Simulation summary

| Compound | Symmetry | Method | Result |
|---|---|---|---|
| Eu5(BO3)3Cl | C2221 | r2SCAN shifted to the HSE06 gap | calculated onset–gap separation (E_onset − E_gap) 0.13 eV; direct absorption edge (α = 10 μm⁻¹) 3.08 eV; direct absorption coefficient at 589 nm 0.00 per μm; limiting efficiency of a 0.5-micrometre-thick solar cell based on the direct absorption spectrum 12.5 % |
| Cs2NaRhBr6 | P-3m1 | HSE06 | calculated band gap Eg 3.0 eV |
| RbTl2AsBr6 | R-3 | r2SCAN+rVV10 shifted to the HSE06 gap | long-wavelength refractive index 2.12; electronic dielectric constant 4.49; refractive index n (λ = 589 nm) 2.24; birefringence Δn at long wavelengths 0.001; refractive-index anisotropy at 589 nm 0.004; Abbe coefficient 12 |
| PdSc2Si3 | P6/mmm | r2SCAN | R(450 nm) 45 %; R(550 nm) 52 %; R(633 nm) 53 %; R(650 nm) 53 % |